Ag3Co7Rh2 [P3m1] by GGA-PBEsol → mean density of states in a window of roughly ±0.4 eV centred on E_F 1.009 states/eV per atom, DOS spin polarization near E_F -43.64 %, largest atomic spin magnetic moment 1.784 Bohr magnetons
FeCoNi2B4 [Pm], Mn substituting for Fe, 1 in 4 by LDA → mean density of states in a window of roughly ±0.4 eV centred on E_F 0.409 states/eV per atom
Ti3MoN2 [C2] by r²SCAN → mean density of states in a window of roughly ±0.4 eV centred on E_F 0.667 states/eV per atom
Se3TaTeW [P3m1], neutral vacant Te site, 24-atom cell by r2SCAN+rVV10 → mean density of states in a window of roughly ±0.4 eV centred on E_F 0.336 states/eV per atom
ReS4Sn [P-6m2] by PBE+rVV10L → mean density of states in a window of roughly ±0.4 eV centred on E_F 0.344 states/eV per atom
GePt8Si7 [Pm] by GGA-PBEsol → mean density of states in a window of roughly ±0.4 eV centred on E_F 0.258 states/eV per atom
TaMoS2Se2 [P3m1], neutral S-on-Mo antisite, under -1.5% of biaxial strain in the (0001) plane, 24-atom cell by optB88-vdW (remark: doubtful) → mean density of states in a window of roughly ±0.4 eV centred on E_F 0.549 states/eV per atom
rock salt HfN, Zr at the Hf position, 3.7% Zr by r²SCAN → mean density of states in a window of roughly ±0.4 eV centred on E_F 0.274 states/eV per atom
C3Ge2Si5 [Imm2] by GGA-PBEsol → mean density of states in a window of roughly ±0.4 eV centred on E_F 0.157 states/eV per atom
N2NbTa [P-6m2], vanadium at the Ta position, 25% V by LDA → mean density of states in a window of roughly ±0.4 eV centred on E_F 0.222 states/eV per atom
Bi3Na [Pm-3m] by GGA-PBEsol → mean density of states in a window of roughly ±0.4 eV centred on E_F 0.537 states/eV per atom
CGeSi2 [P-4m2] by LDA → mean density of states in a window of roughly ±0.4 eV centred on E_F 0.167 states/eV per atom, highest zone-center phonon frequency of the computed cell 630.8 cm⁻¹
MnZnTe2 [Pnnm], (001) surface, 6.3 Å film by LDA → mean density of states in a window of roughly ±0.4 eV centred on E_F 0.597 states/eV per atom, DOS spin polarization near E_F -27.01 %, largest atomic spin magnetic moment 3.474 Bohr magnetons
ZnTa3Ga [Cmmm] by WC → mean density of states in a window of roughly ±0.4 eV centred on E_F 0.523 states/eV per atom
A15 IrTi3 [Pm-3n], Hg at the Ir position, 1 in 8 by GGA-PBEsol → mean density of states in a window of roughly ±0.4 eV centred on E_F 1.290 states/eV per atom
CuLaO4Sr [I4mm] by GGA-PBE → mean density of states in a window of roughly ±0.4 eV centred on E_F 0.271 states/eV per atom
CrMnSb2 [Pnnm], vanadium at the Cr position, 25% V by GGA-PBEsol → mean density of states in a window of roughly ±0.4 eV centred on E_F 0.654 states/eV per atom, total magnetic moment per cell 21.03 Bohr magnetons, largest atomic spin magnetic moment 2.977 Bohr magnetons
NbS3SeW [P3m1], neutral S antisite on the W site, 24-atom cell by GGA-PBE → mean density of states in a window of roughly ±0.4 eV centred on E_F 0.493 states/eV per atom
GeHgSb2 [R3m] by r²SCAN → mean density of states in a window of roughly ±0.4 eV centred on E_F 0.321 states/eV per atom
CuRh2Se4 [I41/amd] by AM05 → mean density of states in a window of roughly ±0.4 eV centred on E_F 0.457 states/eV per atom
Hf3N2Ti [Cc] by GGA-PBE → mean density of states in a window of roughly ±0.4 eV centred on E_F 0.467 states/eV per atom
MoNbSe8W2 [Pmm2] by GGA-PBE → mean density of states in a window of roughly ±0.4 eV centred on E_F 0.266 states/eV per atom
CaLa [Pm-3m] by r²SCAN → mean density of states in a window of roughly ±0.4 eV centred on E_F 1.350 states/eV per atom, Voigt–Reuss–Hill shear modulus 15.33 GPa, Young's modulus (Voigt–Reuss–Hill average) 37.77 GPa, C11 33.56 GPa, C12 18.41 GPa, C44 24.50 GPa
AuCuSn8 [C222], Li at the Cu position, 1 in 4 by GGA-PBE → mean density of states in a window of roughly ±0.4 eV centred on E_F 0.417 states/eV per atom